BaScO3 (Pm-3m, cubic), hafnium-on-scandium substitution, 1 of 8 replaced by r²SCAN -> cell length a 4.178 Å, mean distance between the dopant and its 6 nearest neighbours 2.074 Å, per-atom volume change ΔV/V0 0.151 %
CrPdAs (P-62m, hexagonal), phosphorus-on-arsenic substitution (next to 6 Cr and 3 Pd), 16.7% P-doped by r²SCAN -> cell length a 6.585 Å, unit-cell edge length c 3.672 Å, mean distance between the dopant and its 9 nearest neighbours 2.495 Å, per-atom volume change ΔV/V0 -1.621 %
BaPdTe (P-6m2) by r²SCAN -> cell length a 4.723 Å, unit-cell edge length c 13.72 Å
Ca2SnGeTe4 (P2/m, monoclinic), antimony-on-tin substitution, 1 of 4 replaced by r²SCAN -> cell length a 7.822 Å, b 4.431 Å, unit-cell edge length c 7.777 Å, mean distance between the dopant and its 6 nearest neighbours 3.166 Å, per-atom volume change ΔV/V0 0.534 %
KLaTi2O6 (P4/mmm, tetragonal), hafnium-on-titanium substitution, 1 of 8 replaced by r²SCAN -> cell length a 3.928 Å, unit-cell edge length c 7.900 Å, mean distance between the dopant and its 6 nearest neighbours 2.041 Å, per-atom volume change ΔV/V0 1.907 %
CoPd3 (I4/mmm) by r²SCAN -> cell length a 3.825 Å, unit-cell edge length c 7.767 Å
MnPd9Au2 (P4/mmm, tetragonal) by r²SCAN -> cell length a 3.926 Å, unit-cell edge length c 11.92 Å
ScIn7N8 (C2/m, monoclinic) by r²SCAN -> cell length a 21.48 Å, b 3.283 Å, unit-cell edge length c 5.678 Å